Calculated properties

cubic silicon carbide in F-43m, No. 216 (under [211] uniaxial tensile stress) was studied in r2SCAN meta-GGA, where its bond distance r_Si–C (bond with the largest elongation, ε$_{tensile}$ = 0%) equals 1.886 Å, its bond distance r_Si–C (bond with the largest elongation, ε$_{tensile}$ = 1%) equals 1.897 Å, its bond distance r_Si–C (bond with the largest elongation, ε$_{tensile}$ = 2.5%) equals 1.915 Å, its bond distance r_Si–C (bond with the largest elongation, ε$_{tensile}$ = 5%) equals 1.948 Å, its bond distance r_Si–C (bond with the largest elongation, ε$_{tensile}$ = 7.5%) equals 1.986 Å and its bond distance r_Si–C (bond with the largest elongation, ε$_{tensile}$ = 10%) equals 2.031 Å.